{"formula": "amorphous phase of Si₂N₂O", "case": "reaction Si-N + HBr → Si-Br + H-N of one molecule with one Si-N bond, for a single 1.73 Å bond selected for its low transition-state energy, attacked Si coordinated by 1 O and 3 N, leaving N by 3 Si at 93° and 156° to that bond", "xc": "rev-vdW-DF2 on r2SCAN+rVV10 geometries", "remark": "barely checked against measurements; a learned potential made the glass; probably about 0.2 eV too low, to judge by coupled cluster on molecules; the highest of 2 saddles; the attacked bond doesn't fully break; a higher saddle may lie on the way", "E_TS (vs. free gas + empty glass) [eV]": 1.14, "E_a (from the molecule's lowest state next to the bond) [eV]": 0.48}
{"formula": "a-SiO₂ with a surface OH coverage of 4.1 per nm²", "case": "reaction O-H* + HfCp(OMe)3 → O-Hf(C5H5)(OMe)2* + MeOH (HfCp(OMe)3 = (cyclopentadienyl)trimethoxohafnium) at a full inhibitor layer of acetic acid (bound by AcOH + OH* → C2H3O2* + H2O; 3.4 per nm²), simulation cell cross-section 1.45 nm²", "xc": "optB88-vdW//r2SCAN+rVV10", "remark": "not checked against measurements; one patch of a glass that a learned potential made; the slab has a lower form", "energy of the transition state with respect to the separated reactants [eV]": -0.50, "reaction barrier from the adsorbed state [eV]": 0.52, "ΔE_TS, inhibited minus uninhibited surface, each at its best site [eV]": 0.77, "energy of the adsorbed products relative to the separated reactants [eV]": -0.67, "reaction energy to the fully separated products, referenced to the separated reactants [eV]": -0.37}
{"formula": "amorphous HfO₂ with no terminating surface groups", "case": "reaction MoCl5 → MoCl4* + Cl* at a full inhibitor layer of butanethiol (bound by BuSH → C4H9S* + H*; 0.8 per nm²), simulation cell cross-section 1.19 nm²", "xc": "optB88-vdW//r2SCAN+rVV10", "remark": "not checked against measurements; from a constrained structure, not a true saddle; its electronic state is in doubt; one patch of a glass that a learned potential made", "energy of the transition state with respect to the separated reactants [eV]": -1.89, "reaction barrier from the adsorbed state [eV]": 0.66}
{"formula": "pristine Ru(0001)", "case": "reaction [C4H9N]H* + HfCl4 → [C4H9N]HfCl3* + HCl at a full inhibitor layer of butylamine (bound by BuNH2 → C4H10N* + ½ H2; 2.5 per nm²), simulation cell cross-section 1.57 nm²", "xc": "optB88-vdW//r2SCAN+rVV10", "remark": "not checked against measurements; from a constrained structure, not a true saddle; the products lie above the transition state", "energy of the transition state with respect to the separated reactants [eV]": 0.63}
{"formula": "a-WO₃ with 4.1 OH/nm² (W native oxide model)", "case": "reaction [C4H9S]* + MoO2Cl2 → Cl* + [C4H9S]MoO2Cl at a full inhibitor layer of butanethiol (bound by BuSH + OH* → C4H9S* + H2O; 4.1 per nm²), simulation cell cross-section 1.46 nm²", "xc": "r2SCAN+rVV10", "remark": "not checked against measurements; from a constrained structure, not a true saddle; one patch of a glass that a learned potential made", "energy of the transition state with respect to the separated reactants [eV]": 0.78, "reaction barrier from the adsorbed state [eV]": 1.58}
{"formula": "amorphous Si-O-C network in which 9% of the atoms are C and none are H (model stoichiometry Si₄₂C₁₀O₆₄)", "case": "reaction Si-O + NH3 → Si-NH2 + H-O of one molecule with one Si-O bond, average of 3 typical bonds", "xc": "PBE0-D3(BJ) on r2SCAN+rVV10 geometries", "remark": "barely checked against measurements; the glass is a bond-switching model; probably about 0.2 eV too low, to judge by coupled cluster on molecules; at some sites the attacked bond doesn't fully break", "E_TS (vs. free gas + empty glass) [eV]": 1.50}
{"formula": "a-Ta₂O₅ with a surface OH coverage of 4.7 per nm²", "case": "reaction O-H* + MoCl5 → O-MoCl4* + HCl at a full inhibitor layer of acetylacetone (enol) (bound by Hacac + OH* → C5H7O2* + H2O; 3.1 per nm²), simulation cell cross-section 1.27 nm²", "xc": "r2SCAN+rVV10", "remark": "not checked against measurements; one patch of a glass that a learned potential made; the slab has a lower form", "energy of the transition state with respect to the separated reactants [eV]": 0.14, "reaction barrier from the adsorbed state [eV]": 1.24, "ΔE_TS, inhibited minus uninhibited surface, each at its best site [eV]": 2.29, "energy of the adsorbed products relative to the separated reactants [eV]": -1.28, "reaction energy to the fully separated products, referenced to the separated reactants [eV]": -0.72}
{"formula": "bare Cu(111)", "case": "reaction HfCl4 → HfCl3* + Cl* at a full inhibitor layer of 1,2,4-triazole (bound by triazole → C2H2N3* + ½ H2; 5.4 per nm²), less one molecule per cell,, 1.48 nm² cell", "xc": "r2SCAN+rVV10", "remark": "not checked against measurements; the inhibitors move aside, over an unknown barrier", "energy of the transition state with respect to the separated reactants [eV]": -1.69, "reaction barrier from the adsorbed state [eV]": 0.23, "ΔE_TS, inhibited minus uninhibited surface, each at its best site [eV]": -0.58, "energy of the adsorbed products relative to the separated reactants [eV]": -1.76}
{"formula": "a-SiC:H (42 at.% H, Si₄₀C₄₄H₆₀)", "case": "reaction Si-CH3 + H2O → Si-OH + CH4 of one molecule with one Si-CH3 bond, for cleavage of one typical 1.88 Å bond between the attacked Si center with 1 H and 3 C ligands and a leaving C connected to 3 H and 1 Si at 109, 111 and 115 degrees to that bond", "xc": "PBE0-D3(BJ) on r2SCAN+rVV10 geometries", "remark": "barely checked against measurements; the glass is a bond-switching model; probably about 0.2 eV too low, to judge by coupled cluster on molecules", "E_TS (vs. free gas + empty glass) [eV]": 2.41, "E_a (from the molecule's lowest state next to the bond) [eV]": 2.39}
{"formula": "bare Mo(110)", "case": "reaction Si(OH)(OtBu)3 → Si(OH)(OtBu)2* + OtBu* (Si(OH)(OtBu)3 = tris(tert-butoxy)(hydroxy)silane), 1.12 nm² cell", "xc": "optB88-vdW//r2SCAN+rVV10", "remark": "r2SCAN+rVV10 missed its lab check on barriers; crowded by its periodic images", "energy of the transition state with respect to the separated reactants [eV]": -1.51}
{"formula": "clean TiN(100) surface", "case": "reaction [C6H13S]* + MoCl5 → Cl* + [C6H13S]MoCl4 at a full inhibitor layer of hexanethiol (bound by HexSH → C6H13S* + ½ H2; 5.6 per nm²), simulation cell cross-section 1.78 nm²", "xc": "optB88-vdW//r2SCAN+rVV10", "remark": "not checked against measurements; a higher saddle may lie on the way; from a constrained structure, not a true saddle", "energy of the transition state with respect to the separated reactants [eV]": 1.79}
{"formula": "hydrogenated amorphous silicon carbon nitride (SiCN:H) with 39 at.% H (model composition Si₃₆N₂₂C₂₈H₅₄)", "case": "reaction Si-N + CH3OH → Si-OCH3 + H-N of one molecule with one Si-N bond, for a single 1.75 Å bond selected for its low transition-state energy, attacked Si coordinated by 1 H and 3 N, leaving N by 3 Si at 113° and 122° to that bond", "xc": "PBE0-D3(BJ) on r2SCAN+rVV10 geometries", "remark": "barely checked against measurements; the glass is a bond-switching model; probably about 0.2 eV too low, to judge by coupled cluster on molecules; the highest of 2 saddles", "E_TS (vs. free gas + empty glass) [eV]": 0.43, "E_a (from the molecule's lowest state next to the bond) [eV]": 1.00}
{"formula": "amorphous phase of HfSiO₄", "case": "reaction Hf-O + H2O → Hf-OH + H-O of one molecule with one Hf-O bond, local geometry of one bond selected for a low transition state: length 2.1 Å, Hf–O–Hf angles involving it 97° and 108°, 5 O nearest neighbours at the attacked Hf, 3 Hf at the leaving O", "xc": "r2SCAN on r2SCAN+rVV10 geometries", "remark": "barely checked against measurements; a learned potential made the glass; probably about 0.2 eV too low, to judge by coupled cluster on molecules; the search is unsure in glasses with a metal; the attacked bond doesn't fully break", "E_TS (vs. free gas + empty glass) [eV]": -0.57, "E_a (from the molecule's lowest state next to the bond) [eV]": 0.47}
{"formula": "hydroxylated m-ZrO₂(-111), bridging OH coverage 4.5 nm⁻²", "case": "reaction O-H* + MoO2Cl2 → O-MoO2Cl* + HCl at a full inhibitor layer of butanal (bound by butanal + H* → C4H9O*; 3.0 per nm²), less one molecule per cell,, simulation cell cross-section 1.33 nm²", "xc": "HSE06-D3(BJ)//r2SCAN+rVV10", "remark": "not checked against measurements; from a constrained structure, not a true saddle; the products lie above the transition state", "energy of the transition state with respect to the separated reactants [eV]": -1.49, "ΔE_TS, inhibited minus uninhibited surface, each at its best site [eV]": 0.84}
{"formula": "a-TiO₂ with a surface OH coverage of 4.1 per nm²", "case": "reaction [C5H5N]H* + HfCl4 → [C5H5N]HfCl3* + HCl at a full inhibitor layer of pyridine (bound by pyridine + H* → C5H6N*; 1.4 per nm²), less one molecule per cell,, simulation cell cross-section 1.46 nm²", "xc": "HSE06-D3(BJ)//r2SCAN+rVV10", "remark": "not checked against measurements; one patch of a glass that a learned potential made", "energy of the transition state with respect to the separated reactants [eV]": 0.38, "reaction barrier from the adsorbed state [eV]": 3.05, "reaction energy to the fully separated products, referenced to the separated reactants [eV]": -0.36}
{"formula": "SiBCN (amorphous, 8 at% H, model formula Si₂₈B₂₄N₅₄C₈H₁₀)", "case": "reaction B-C + HF → B-F + H-C of one molecule with one B-C bond, search over bonds of this kind, lowest result", "xc": "rev-vdW-DF2 on r2SCAN+rVV10 geometries", "remark": "barely checked against measurements; the glass is a bond-switching model; this glass's gap and easiest reactions may be those of defects; probably about 0.2 eV too low, to judge by coupled cluster on molecules; the molecule may have easier ways to react", "E_TS (vs. free gas + empty glass) [eV]": 0.12}
{"formula": "pristine W(110)", "case": "reaction HfCl4 → HfCl3* + Cl* at a full inhibitor layer of C6H6 (bound by C6H6 → C6H5* + ½ H2; 2.7 per nm²), less one molecule per cell,, simulation cell cross-section 1.48 nm²", "xc": "optB88-vdW//r2SCAN+rVV10", "remark": "not checked against measurements; from a constrained structure, not a true saddle", "energy of the transition state with respect to the separated reactants [eV]": -2.45, "ΔE_TS, inhibited minus uninhibited surface, each at its best site [eV]": -0.01}
{"formula": "borosilicate glass (BSG) with 4 B atoms per 15 Si atoms (Si₃₀B₈O₇₂ cell)", "case": "reaction B-O + H2O → B-OH + H-O of one molecule with one B-O bond, average of 3 typical bonds", "xc": "r2SCAN on r2SCAN+rVV10 geometries", "remark": "barely checked against measurements; the glass is a bond-switching model; probably about 0.2 eV too low, to judge by coupled cluster on molecules", "E_TS (vs. free gas + empty glass) [eV]": 0.85, "E_a (from the molecule's lowest state next to the bond) [eV]": 1.19}
{"formula": "Si₂₈B₆P₄O₇₅ glass (a borophosphosilicate with Si, B and P in the atomic proportions 14:3:2)", "case": "reaction Si-O + H2O → Si-OH + H-O of one molecule with one Si-O bond, for one representative 1.62 Å Si–O bond, attacked Si coordinated by 4 O, leaving O by 2 Si, Si–O–Si angle 143°", "xc": "r2SCAN on r2SCAN+rVV10 geometries", "remark": "barely checked against measurements; the glass is a bond-switching model; probably about 0.2 eV too low, to judge by coupled cluster on molecules", "E_TS (vs. free gas + empty glass) [eV]": 1.50, "E_a (from the molecule's lowest state next to the bond) [eV]": 1.63}
{"formula": "amorphous phase of Na₂Si₂O₅", "case": "reaction Si-O + H2O → Si-OH + H-O of one molecule with one Si-O bond, average of 3 typical bonds", "xc": "r2SCAN on r2SCAN+rVV10 geometries", "remark": "barely checked against measurements; a learned potential made the glass; probably about 0.2 eV too low, to judge by coupled cluster on molecules; the search is unsure in glasses with a metal; at some sites the attacked bond doesn't fully break; at some sites it includes a lasting rearrangement of the glass; at some sites a higher saddle may lie on the way", "E_TS (vs. free gas + empty glass) [eV]": 1.27}
{"formula": "bare Pt(111)", "case": "reaction [C2H3O2]* + MoCl5 → Cl* + [C2H3O2]MoCl4* at a full inhibitor layer of acetic acid (bound by AcOH → C2H3O2* + ½ H2; 7.2 per nm²), less one molecule per cell,, 1.67 nm² cell", "xc": "r2SCAN+rVV10", "remark": "not checked against measurements", "energy of the transition state with respect to the separated reactants [eV]": -0.48}
{"formula": "amorphous Si₃N₄ film surface with NH₂ and NH site densities of 4.3 and 4.3 nm⁻², respectively", "case": "reaction C5H9O2* + H2 → tBuCOOH + H* at a full inhibitor layer of pivalic acid (bound by tBuCOOH + NH2* → C5H9O2* + NH3; 3.4 per nm²), simulation cell cross-section 1.16 nm²", "xc": "HSE06-D3(BJ)//r2SCAN+rVV10", "remark": "r2SCAN+rVV10 missed its lab check on layers' densities and losses; a higher saddle may lie on the way; its edge-sharing tetrahedra may be unusually reactive; one patch of a glass that a learned potential made; the slab has a lower form", "energy of the transition state with respect to the separated reactants [eV]": 1.83, "highest barrier measured from an on-path minimum [eV]": 1.81}
{"formula": "model native oxide of Cu: Cu₂O(100), bridging OH coverage 5.6 per nm²", "case": "reaction [C6H6N]* + Ru(EtCp)2 → EtCp* + [C6H6N]Ru(EtCp) (Ru(EtCp)2 = bis(ethylcyclopentadienyl)ruthenium) at a full inhibitor layer of aniline (bound by aniline + OH* → C6H6N* + H2O; 4.2 per nm²), less one molecule per cell,, simulation cell cross-section 1.43 nm²", "xc": "r2SCAN+rVV10", "remark": "not checked against measurements; a surface atom is drawn up, over an unknown barrier; from a constrained structure, not a true saddle", "energy of the transition state with respect to the separated reactants [eV]": 3.99, "reaction barrier from the adsorbed state [eV]": 4.80}
{"formula": "low-k organosilicate glass (SiCOH) with a 1:1 CH3:Si ratio (Si₂₂C₂₂O₃₃H₆₆ supercell)", "case": "reaction Si-O + HCl → Si-Cl + H-O of one molecule with one Si-O bond, a single typical 1.61 Å bond between the attacked Si (bound to 3 O, 1 C) and the leaving O (bound to 2 Si, bond angle 149°)", "xc": "r2SCAN on r2SCAN+rVV10 geometries", "remark": "barely checked against measurements; the glass is a bond-switching model; probably about 0.2 eV too low, to judge by coupled cluster on molecules", "E_TS (vs. free gas + empty glass) [eV]": 1.54, "E_a (from the molecule's lowest state next to the bond) [eV]": 1.82}
{"formula": "amorphous MoO₃ surface bearing 4.1 OH groups per square nanometer, a model of the native oxide on Mo metal", "case": "reaction MoCl5 → MoCl4* + Cl* at a full inhibitor layer of aniline (bound by aniline + OH* → C6H6N* + H2O; 2.7 per nm²), simulation cell cross-section 1.46 nm²", "xc": "rev-vdW-DF2//r2SCAN+rVV10", "remark": "not checked against measurements; a structure isn't fully relaxed; from a constrained structure, not a true saddle; one patch of a glass that a learned potential made", "energy of the transition state with respect to the separated reactants [eV]": -0.70, "reaction barrier from the adsorbed state [eV]": 0.33, "ΔE_TS, inhibited minus uninhibited surface, each at its best site [eV]": 0.04}
{"formula": "a-Al₂O₃ with a surface OH coverage of 7.2 per nm²", "case": "reaction [C5H7O2]* + HfCl4 → Cl* + [C5H7O2]HfCl3* at a full inhibitor layer of acetylacetone (enol) (bound by Hacac + OH* → C5H7O2* + H2O; 3.6 per nm²), simulation cell cross-section 1.11 nm²", "xc": "rev-vdW-DF2//r2SCAN+rVV10", "remark": "not checked against measurements; an unconfirmed saddle; one patch of a glass that a learned potential made; the slab has a lower form", "energy of the transition state with respect to the separated reactants [eV]": -0.08, "reaction barrier from the adsorbed state [eV]": 1.34}
{"formula": "amorphous phase of CaMgSi₂O₆", "case": "reaction Si-O + H2O → Si-OH + H-O of one molecule with one Si-O bond, attack at Si with 4 O nearest neighbors, breaking a typical 1.59 Å bond to O, which has 1 Si and 2 Ca neighbors and bond angles of 129° and 130° with that bond", "xc": "PBE0-D3(BJ) on r2SCAN+rVV10 geometries", "remark": "barely checked against measurements; a learned potential made the glass; other bonds change too; probably about 0.2 eV too low, to judge by coupled cluster on molecules; the search is unsure in glasses with a metal; the highest of 2 saddles; the attacked bond doesn't fully break; a higher saddle may lie on the way", "E_TS (vs. free gas + empty glass) [eV]": 0.96}
{"formula": "pristine Co(0001)", "case": "reaction [C2H5O]* + Ru(EtCp)2 → EtCp* + [C2H5O]Ru(EtCp) (Ru(EtCp)2 = bis(ethylcyclopentadienyl)ruthenium) at a full inhibitor layer of ethanol (bound by EtOH → C2H5O* + ½ H2; 5.4 per nm²), simulation cell cross-section 1.47 nm²", "xc": "rev-vdW-DF2//r2SCAN+rVV10", "remark": "not checked against measurements; a higher saddle may lie on the way; an inhibitor lifts off the surface, over an unknown barrier; an unconfirmed saddle", "energy of the transition state with respect to the separated reactants [eV]": 2.84, "reaction barrier from the adsorbed state [eV]": 3.39}
{"formula": "AlN(0001), with NH2 on three in four of the top Al atoms and NH3 on the rest", "case": "reaction N-H* + MoO2Cl2 → N-MoO2Cl* + HCl, 1.00 nm² cell", "xc": "optB88-vdW//r2SCAN+rVV10", "remark": "r2SCAN+rVV10 missed its lab check on barriers; a higher saddle may lie on the way; a lower path may exist; other bonds change too; the polar slab has an unscreened field; the saddle may be that of another motion", "energy of the transition state with respect to the separated reactants [eV]": -0.10}
{"formula": "amorphous phase of MgSiO₃", "case": "reaction Si-O + HF → Si-F + H-O of one molecule with one Si-O bond, average of 3 typical bonds", "xc": "r2SCAN+rVV10", "remark": "barely checked against measurements; a learned potential made the glass; probably about 0.2 eV too low, to judge by coupled cluster on molecules; the search is unsure in glasses with a metal; many such bonds gave no path; at some sites the attacked bond doesn't fully break; at some sites a higher saddle may lie on the way", "E_TS (vs. free gas + empty glass) [eV]": 1.32}